formula; symmetry; case; theory; substitution energy [eV]
stannite-type Cu2HgGeS4; -; platinum atom occupying a mercury lattice site (Pt_Hg), 1 in every 4 substituted; DFT-r2SCAN; 0.78
V2MoFe; Fm-3m; manganese atom occupying an iron lattice site (Mn_Fe), 1 in every 8 substituted; DFT-PBEsol; -0.15